Calculated properties

| Crystal | System | Method | Remark | Result |
|---|---|---|---|---|
| I-doped β-Ga2O3 (C2/m, 2.78% of O sites substituted, 1.6×10²¹ cm⁻³) | periodic array of neutral dopants, site beside 3 Ga (1 of them tetrahedral), at the undoped r2SCAN lattice, no spin-orbit coupling | HSE06 on r2SCAN geometries | not checked against measurements; forms that distort the whole host were lower | band velocity relative to the undoped band's (corrected for the array's band folding, at the Fermi surface) 1.04; spectral weight kept by the unfolded band (at the Fermi surface) 88 %; share of the band on I (at the Fermi surface) 1.9 %; share of the band on the replaced atom before doping (at the Fermi surface) 1.5 % |
| InGaZnO4 (R3m) with F on 2.78% of the O sites (1.4×10²¹ cm⁻³) | crystal with Ga and Zn in separate layers, periodic array of neutral dopants, site beside 1 Ga and 3 Zn, at the undoped r2SCAN lattice, site symmetry m, no spin-orbit coupling | TASK on r2SCAN geometries | not checked against measurements; another form is close in energy, and other methods may prefer it | band velocity relative to the undoped band's (corrected for the array's band folding, at the Fermi surface) 1; spectral weight kept by the unfolded band (at the Fermi surface) 98 %; share of the band on F (at the Fermi surface) 0.5 %; share of the band on the replaced atom before doping (at the Fermi surface) 1.1 % |
| Nb-substituted InGaZnO4 (R3m, 25% of the Zn sublattice, 3.1×10²¹ cm⁻³) | crystal with Ga and Zn in separate layers, periodic array of neutral dopants, at the undoped r2SCAN lattice, no spin-orbit coupling | LAK on r2SCAN geometries | not checked against measurements | band velocity relative to the undoped band's (corrected for the array's band folding, at the Fermi surface) 0.99; spectral weight kept by the unfolded band (at the Fermi surface) 95 %; share of the band on Nb (at the Fermi surface) 1.9 %; share of the band on the replaced atom before doping (at the Fermi surface) 2.0 % |
| bulk SnO2 (P42/mnm) in which S substitutes for 2.08 mol% of the O (dopant density 1.1×10²¹ cm⁻³) | periodic array of neutral dopants, at the undoped r2SCAN lattice, site symmetry m, no spin-orbit coupling | LAK on r2SCAN geometries | not checked against measurements; another form is close in energy, and other methods may prefer it | band velocity relative to the undoped band's (corrected for the array's band folding, conduction band, at the level that one electron per dopant would reach) 1; spectral weight kept by the unfolded band (conduction band, at the level that one electron per dopant would reach) 96 %; share of the band on S (conduction band, at the level that one electron per dopant would reach) 1.5 %; share of the band on the replaced atom before doping (conduction band, at the level that one electron per dopant would reach) 0.9 % |
| GaN (hexagonal, P63mc) with 6.25% Be occupancy on the Ga site (2.7×10²¹ cm⁻³) | periodic array of neutral dopants, at the undoped r2SCAN lattice, no spin-orbit coupling | HSE06 on r2SCAN geometries | not checked against measurements | band velocity relative to the undoped band's (corrected for the array's band folding, at the Fermi surface) 1.05; spectral weight kept by the unfolded band (at the Fermi surface) 76 %; share of the band on Be (at the Fermi surface) 1.5 %; share of the band on the replaced atom before doping (at the Fermi surface) 1.5 % |
| 2H-WSe2 (P63/mmc) with Nb on 2% of the W sites (3.2×10²⁰ cm⁻³) | bulk layered crystal, periodic array of neutral dopants, at the undoped r2SCAN+rVV10 lattice, no spin-orbit coupling | TASK on r2SCAN+rVV10 geometries | not checked against measurements | band velocity relative to the undoped band's (corrected for the array's band folding, at the Fermi surface) 0.98; spectral weight kept by the unfolded band (at the Fermi surface) 82 %; share of the band on Nb (at the Fermi surface) 5.4 %; share of the band on the replaced atom before doping (at the Fermi surface) 1.4 % |
| 3C-SiC (space group F-43m) with 0.926% of the C atoms replaced by As (4.5×10²⁰ cm⁻³) | periodic array of neutral dopants, at the undoped r2SCAN lattice, no spin-orbit coupling | LAK on r2SCAN geometries | not checked against measurements | band velocity relative to the undoped band's (corrected for the array's band folding, at the Fermi surface) 1.01; spectral weight kept by the unfolded band (at the Fermi surface) 85 %; share of the band on As (at the Fermi surface) 1.6 %; share of the band on the replaced atom before doping (at the Fermi surface) 0.2 % |
| bulk SnO2 (P42/mnm) in which Ta substitutes for 4.17 mol% of the Sn (dopant density 1.1×10²¹ cm⁻³) | periodic array of neutral dopants, at the undoped r2SCAN lattice, no spin-orbit coupling | TASK on r2SCAN geometries | not checked against measurements | band velocity relative to the undoped band's (corrected for the array's band folding, at the Fermi surface) 0.96; spectral weight kept by the unfolded band (at the Fermi surface) 97 %; share of the band on Ta (at the Fermi surface) 0.6 %; share of the band on the replaced atom before doping (at the Fermi surface) 2.3 % |